Computed values

MS0 run on In5GaP4As2 in P3m1, neutral antisite arsenic on the phosphorus sublattice (site 2 of 4), 36-atom supercell, elemental reference states (remark: doubtful: it includes the strain energy of another functional's geometry) finished: formation energy = 0.03 eV
optPBE-vdW run on Y6SnP2S3 in P-1, neutral H interstitial, 36-atom cell, from the pure elements (remark: doubtful: it includes the strain energy of another functional's geometry) finished: formation energy = 0.51 eV
LDA run on FrCuCl3 in C2/c, neutral chlorine-site vacancy (5-fold site), 30-atom supercell, elemental reference states (remark: doubtful: it includes the strain energy of another functional's geometry) finished: formation energy = 0.97 eV
r2SCAN+SOC run on MgY2AlN in P4/mmm, neutral antisite magnesium on the aluminum sublattice, 40-atom supercell, elemental reference states (remark: doubtful: it includes the strain energy of another functional's geometry) finished: formation energy = 1.28 eV
LDA run on As2OS2 in P1, neutral arsenic interstitial, 30-atom supercell, elemental reference states (remark: doubtful: it includes the strain energy of another functional's geometry) finished: formation energy = 1.08 eV
PBEsol run on Ag9In4 in P-43m, neutral silver interstitial, in the silver-rich limit, using a cell of 52 atoms (remark: doubtful) finished: formation energy = 1.43 eV
SOGGA run on PtCu6 in I4/mmm, neutral carbon interstitial, in the platinum-rich limit, using a cell of 35 atoms (remark: doubtful: it includes the strain energy of another functional's geometry) finished: formation energy = 1.66 eV
r2SCAN run on TaNb4Se2S2 in C2/m, neutral antisite tantalum on the selenium sublattice, 27-atom supercell, elemental reference states finished: formation energy = 4.01 eV
r2SCAN+D4 run on glaserite-type Rb3LuP2O8, neutral rubidium-site vacancy (7-fold site), 42-atom supercell, elemental reference states finished: formation energy = 4.80 eV
r2SCAN run on Li2PbSnS2Se2 in C2, neutral hydrogen interstitial, 32-atom supercell, elemental reference states finished: formation energy = 1.57 eV
BLYP run on Hf2TiTe6, neutral Hf vacancy in a sheet, 27-atom cell, from the pure elements (remark: doubtful: it includes the strain energy of another functional's geometry) finished: formation energy = 4.03 eV
r2SCAN-L run on CaNi4Al8 in C2/m, neutral aluminum-site vacancy (14-fold site), 26-atom supercell, elemental reference states (remark: doubtful: it includes the strain energy of another functional's geometry) finished: formation energy = 1.77 eV
PBEsol run on Sc3Ru2IrAl3 in P-62m, neutral ruthenium-site vacancy, 27-atom supercell, elemental reference states finished: formation energy = 1.07 eV
LDA run on Sc3URe8 in P3m1, neutral Re vacancy (site 3 of 4), 36-atom cell, from the pure elements (remark: doubtful: it includes the strain energy of another functional's geometry) finished: formation energy = 2.82 eV
r2SCAN+D4 run on MgCdZn8Te10 in P1, neutral zinc-site vacancy (site 2 of 8), 40-atom supercell, elemental reference states (remark: doubtful: it includes the strain energy of another functional's geometry) finished: formation energy = 2.72 eV
vdW-DF-C09 run on MgIr2In in Fm-3m, neutral antisite magnesium on the indium sublattice, 32-atom supercell, elemental reference states (remark: doubtful: it includes the strain energy of another functional's geometry) finished: formation energy = -0.19 eV
BEEF-vdW run on AuAgCuIn in P3m1, neutral antisite copper on the silver sublattice, 36-atom supercell, elemental reference states (remark: doubtful: it includes the strain energy of another functional's geometry) finished: formation energy = 0.13 eV
rMS-RPBEl run on CsTe2O6 in Fd-3m, neutral tellurium interstitial, 36-atom supercell, elemental reference states (remark: doubtful: it includes the strain energy of another functional's geometry) finished: formation energy = 3.63 eV
PBEsol run on Y4Sb3Bi in Pm-3m, neutral bismuth interstitial, 32-atom supercell, elemental reference states finished: formation energy = 4.19 eV
MACE-MPA-0 (machine-learned potential) run on Rh4NiSi2 in R-3m, neutral antisite silicon on the nickel sublattice, 28-atom supercell, elemental reference states finished: formation energy = -1.47 eV
HSE06 run on MgNiAu6 in P4/mmm, neutral antisite gold on the nickel sublattice, 32-atom supercell, elemental reference states (remark: doubtful: it includes the strain energy of another functional's geometry) finished: formation energy = -0.49 eV
LAK run on Ti3Ta2NbRu6 in P4mm, neutral tantalum-site vacancy (next to 8 Ru, 4 Ta and 2 Ti), 24-atom supercell, elemental reference states (remark: doubtful: it includes the strain energy of another functional's geometry) finished: formation energy = 0.64 eV
LDA run on In3Ga4As7 in R3, neutral arsenic-site vacancy (site 1 of 3), 28-atom supercell, elemental reference states (remark: doubtful: it includes the strain energy of another functional's geometry) finished: formation energy = 2.89 eV
PBEsol+D3 run on In7GaP3As5 in P1, neutral antisite phosphorus on the arsenic sublattice (site 4 of 5), 32-atom supercell, elemental reference states (remark: doubtful: it includes the strain energy of another functional's geometry) finished: formation energy = 0.05 eV
LAK run on Si8Ge3Sn5 in P1, neutral germanium-site vacancy (next to 1 Si and 3 Sn), 32-atom supercell, elemental reference states (remark: doubtful: it includes the strain energy of another functional's geometry) finished: formation energy = 1.84 eV
HSE06 run on Mg3GaAlN4 in Cc, neutral gallium-site vacancy, 36-atom supercell, elemental reference states (remark: doubtful: it includes the strain energy of another functional's geometry) finished: formation energy = 6.35 eV
PBEsol run on Ge7Si7C2 in Cm, neutral germanium-site vacancy (site 3 of 7), 32-atom supercell, elemental reference states (remark: doubtful: it relaxed to a cell whose proportions differ from the given one's by over 8%) finished: formation energy = 1.20 eV
PET-OMat-S (machine-learned potential) run on Mo2VReTe8 in Imm2, neutral tellurium-site vacancy (site 4 of 4), 24-atom supercell, elemental reference states (remark: doubtful: it includes the strain energy of another functional's geometry) finished: formation energy = 1.45 eV
PBEsol run on BaTeI in C2/m, neutral antisite iodine on the tellurium sublattice, 30-atom supercell, elemental reference states finished: formation energy = -0.72 eV
BEEF-vdW run on Sn2Si4CGe5 in R3, neutral oxygen interstitial, 24-atom supercell, elemental reference states (remark: doubtful: it includes the strain energy of another functional's geometry) finished: formation energy = -2.80 eV
LDA run on InGaAsSb in P-4m2, neutral copper interstitial, 32-atom supercell, elemental reference states (remark: doubtful: it includes the strain energy of another functional's geometry) finished: formation energy = 1.16 eV
SevenNet-l3i5 (machine-learned potential) run on Ca2Au4Ga3Sn in P-4m2, neutral gold-site vacancy (site 2 of 3), 30-atom supercell, elemental reference states finished: formation energy = 0.91 eV